Computed values

- ZrPtGe2 (Pmn21), (010) surface, 6.2 Å film: r2SCAN+SOC (remark: doubtful: it includes the strain energy of another functional's geometry) surface energy 1.17 J/m2
- AgCoO2 (silver cobalt oxide) (R-3m), (11-20) surface plane, 4.3 Å film: DFT (PBEsol) surface energy 1.59 J/m2
- (100)-oriented HfTiMo2Si4 surface (C2/m), 12.5 Å film: PET-OMat-S (machine-learned potential) surface energy 2.04 J/m2
- MgPbO3 (R3c), (11-20) surface, 10.8 Å film: DFT-LDA (remark: doubtful: it includes the strain energy of another functional's geometry) surface energy 1.56 J/m2
- (010)-oriented MgZn2O3 surface (Imm2), 9.8 Å film: DFT (PBE) surface energy 0.91 J/m2
- (111)-oriented L12 TiZn3 surface, 8.9 Å film: optB86b-vdW (remark: doubtful: it includes the strain energy of another functional's geometry) surface energy 1.65 J/m2
- (110)-oriented CoRu surface (P4/mmm), 10.8 Å film: r2SCAN+rVV10 (remark: doubtful: it includes the strain energy of another functional's geometry) surface energy 3.05 J/m2
- (11-20)-oriented AlBN2 surface (R3m), 4.3 Å film: SevenNet-0 (machine-learned potential) surface energy 1.38 J/m2
- (100)-oriented MoFeAl surface (I4mm), 4.2 Å film: DFT (PBEsol) (remark: doubtful) surface energy 3.03 J/m2
- (010)-oriented Ru2Pt surface (Immm), 5.7 Å film: LDA+SOC (remark: doubtful: it includes the strain energy of another functional's geometry) surface energy 3.38 J/m2
- (110)-oriented GeSiO4 surface (C222_1), 10.0 Å film: SevenNet-l3i5 (machine-learned potential) surface energy 1.02 J/m2
- TiSe (titanium monoselenide) (Pnma), (001) surface plane, 9.3 Å film: SevenNet-0 (machine-learned potential) surface energy 0.65 J/m2
- (100)-oriented CoCu surface (C2/m), 4.1 Å film: EAM (force field) surface energy 1.71 J/m2
- (100)-oriented CdZnTe2 surface (Pmn2_1), 9.0 Å film: RPBE (remark: doubtful: it includes the strain energy of another functional's geometry) surface energy 0.07 J/m2
- (110)-oriented zinc-blende aluminum phosphide surface (F-43m), 15.6 Å film: PET-MAD-S 1.6 (machine-learned potential) surface energy 0.98 J/m2
- MnFe2 (P-3m1), (0001) surface, 4.8 Å film: MEAM (force field) surface energy 2.03 J/m2
- (0001)-oriented Mo3InSe3 surface (P6_3/m), 4.5 Å film: MACE-MPA-0 (machine-learned potential) surface energy 0.72 J/m2
- YNbO4 (yttrium niobate) (P2/c), (001) surface plane, 5.3 Å film: SevenNet-l3i5 (machine-learned potential) surface energy 0.73 J/m2
- (11-20)-oriented NaLaOSe surface (R3m), 8.0 Å film: r2SCAN meta-GGA (remark: doubtful: it includes the strain energy of another functional's geometry) surface energy 0.46 J/m2
- (11-20)-oriented KYS2 surface (R-3m), 8.1 Å film: r2SCAN+D3(BJ) surface energy 0.88 J/m2
- TaNbAsP (Imm2), (100) surface, 8.4 Å film: DFT (PBEsol) surface energy 2.71 J/m2
- (11-20)-oriented ZrTaC2 surface (R-3m), 8.0 Å film: DFT-LDA (remark: doubtful: it includes the strain energy of another functional's geometry) surface energy 3.80 J/m2
- (111)-oriented NiTi2 surface (Fm-3m), 16.7 Å film: PET-OMat-S (machine-learned potential) surface energy 1.26 J/m2
- (11-20)-oriented Pb4S2SeTe surface (R3m), 11.0 Å film: r2SCAN meta-GGA (remark: doubtful: it includes the strain energy of another functional's geometry) surface energy 0.38 J/m2
- Li3InGa (R3m), (11-20) surface, 6.8 Å film: PET-OMAD-S (machine-learned potential) surface energy 0.67 J/m2
- Ga2S3 (R-3), (11-20) surface, 6.2 Å film: DFT (PBEsol) (remark: doubtful: it includes the strain energy of another functional's geometry) surface energy 0.23 J/m2
- (11-20)-oriented Cd4S3Se surface (P3m1), 10.6 Å film: PET-OMAD-S (machine-learned potential) surface energy 0.35 J/m2
- Ti3O5 (trititanium pentoxide) (Cmcm), (001) surface plane, 14.6 Å film: r2SCAN meta-GGA (remark: doubtful: it includes the strain energy of another functional's geometry) surface energy 1.19 J/m2
- (11-20)-oriented TiCuSb surface (P6_3/mmc), 9.0 Å film: DFT (PBE) surface energy 0.74 J/m2
- (010)-oriented CuInSeS surface (Cc), 4.0 Å film: DFT (PBEsol) surface energy 0.38 J/m2
- (100)-oriented Ga4AlPAs4 surface (Imm2), 8.0 Å film: PBEsol+D3 (remark: doubtful: it includes the strain energy of another functional's geometry) surface energy 0.96 J/m2
- (111)-oriented cubic cadmium fluoride surface, 19.0 Å film: PET-MAD-S 1.6 (machine-learned potential) surface energy 0.51 J/m2